Compound, System, Functional, Remark, H–C distance between the reacting atoms in the transition state [Å], Ru–O distance between the reacting atoms in the transition state [Å], O–H distance between the reacting atoms in the transition state [Å], Ru–C distance between the reacting atoms in the transition state [Å]
amorphous SiO2 with 4.1 OH per nm², "reaction O-H* + Ru(tmm)(CO)3 → O-Ru(CO)3(tmm·H)* (Ru(tmm)(CO)3 = tricarbonyl(trimethylenemethane)ruthenium) at a full inhibitor layer of (dimethylamino)trimethylsilane (bound by SiMe3(NMe2) + H* → SiC3H9* + C2H7N; 2.8 per nm²), less one molecule per cell,, 1.45 nm² cell", r²SCAN+rVV10, one patch of a glass that a learned potential made; the slab has a lower form, 1.22, 3.10, 1.60, 2.54